Simulation summary

compound	symmetry	system	method	remark	energy of substitution [eV]
ordered In₀.₅Ga₀.₂₅Al₀.₂₅N	P3m1	Si on the Al site (Si_{Al}), 1/4 substitution	DFT-PBEsol	-	1.47
cubic magnesium germanide	-	Zn on the Mg site (Zn_{Mg}), 1/16 substitution	DFT-PBE	doubtful	0.60